Calculated properties

When the (110) facet of ReGaSi (P4/nmm) (d_slab = 6.7 Å) is calculated with HSE06 (remark: doubtful: it includes the strain energy of another functional's geometry), the surface energy σ is 2.31 J/m².

We ran PET-OMat-S (machine-learned potential) on the (010) surface of CuInGa3 (P21/m) (3.9 Å film) and found that its surface energy σ is 0.59 J/m².

When the (11-20) facet of ordered Hf0.5Ti0.5N (P63/mmc) (d_slab = 7.7 Å) is calculated with optB88-vdW (remark: doubtful: it includes the strain energy of another functional's geometry), the surface energy σ is 2.94 J/m².

We ran r2SCAN+D3(BJ)-ATM on the (010) facet of RbSr2TaO5 (Immm) (d_slab = 6.2 Å) and found that its surface energy σ is 1.07 J/m².

We ran optB88-vdW on the (100) facet of SrIrCoSi2 (I-4m2) (d_slab = 8.0 Å) (remark: doubtful: it includes the strain energy of another functional's geometry) and found that its surface energy σ is 1.70 J/m².

We ran PET-OMat-S (machine-learned potential) on the (110) surface of TiPd2In (Fm-3m) (11.2 Å film) and found that its surface energy σ is 1.19 J/m².

We ran r2SCAN on the (001) facet of Co2PdNi6 (C2/m) (d_slab = 14.2 Å) (remark: doubtful: it includes the strain energy of another functional's geometry) and found that its surface energy σ is 2.67 J/m².

We ran r2SCAN on the (100) surface of Ru4Ir4Co (I4/mmm) (8.0 Å film) (remark: doubtful: it includes the strain energy of another functional's geometry) and found that its surface energy σ is 3.06 J/m².

We ran HISS on the (110) facet of WPt5Cu4 (P4/mmm) (d_slab = 5.9 Å) (remark: doubtful: it includes the strain energy of another functional's geometry) and found that its surface energy σ is 2.17 J/m².

When the (001) facet of IrSb2 (P21/c) (d_slab = 6.1 Å) is calculated with r2SCAN, the surface energy σ is 0.94 J/m².

When the (11-20) facet of NiAs-type IrSb (d_slab = 12.0 Å) is calculated with optPBE-vdW (remark: doubtful: it includes the strain energy of another functional's geometry), the surface energy σ is 1.08 J/m².

We ran HSEsol on the (10-10) facet of Sc4Ni2ZnGa (R-3m) (d_slab = 5.3 Å) (remark: doubtful: it includes the strain energy of another functional's geometry) and found that its surface energy σ is 1.60 J/m².

We ran HSE03 on the (101) facet of Ru4FeGa5 (P4/mmm) (d_slab = 11.7 Å) (remark: doubtful: it includes the strain energy of another functional's geometry) and found that its surface energy σ is 2.26 J/m².

We ran PBEsol on the (100) surface of Mo5Ag (C2/m) (7.7 Å film) and found that its surface energy σ is 2.79 J/m².

When the (110) surface of WIr (P4/mmm) (5.8 Å film) is calculated with WC (remark: doubtful: it includes the strain energy of another functional's geometry), the surface energy σ is 3.95 J/m².

We ran HSE06 on the (110) facet of NiCuZnAl (P4mm) (d_slab = 4.1 Å) (remark: doubtful: it includes the strain energy of another functional's geometry) and found that its surface energy σ is 1.44 J/m².

When the (110) surface of Zr5RuFe4 (P4/mmm) (8.9 Å film) is calculated with MS0 (remark: doubtful: it includes the strain energy of another functional's geometry), the surface energy σ is 2.22 J/m².

We ran PET-OMat-S (machine-learned potential) on the (11-20) facet of TaCu2 (P6/mmm) (d_slab = 6.3 Å) and found that its surface energy σ is 2.05 J/m².

We ran PBEsol on the (100) facet of CsCdAs (P4/nmm) (d_slab = 11.5 Å) and found that its surface energy σ is 0.39 J/m².

We ran r2SCAN on the (001) facet of Zr4N5 (C2/m) (d_slab = 20.4 Å) and found that its surface energy σ is 1.42 J/m².

We ran HSEsol on the (110) facet of Sc5Ag4In (P4/mmm) (d_slab = 9.6 Å) (remark: doubtful: it includes the strain energy of another functional's geometry) and found that its surface energy σ is 1.32 J/m².

We ran HSEsol on the (010) facet of SrBiO2Cl (P21/m) (d_slab = 8.4 Å) (remark: doubtful: it includes the strain energy of another functional's geometry) and found that its surface energy σ is 0.51 J/m².

When the (100) facet of alpha-VIr (Cmmm) (d_slab = 5.8 Å) is calculated with PET-OMat-S (machine-learned potential), the surface energy σ is 2.80 J/m².

When the (110) facet of V2Mo13 (P-1) (d_slab = 8.3 Å) is calculated with HSE12s (remark: doubtful: it includes the strain energy of another functional's geometry), the surface energy σ is 3.75 J/m².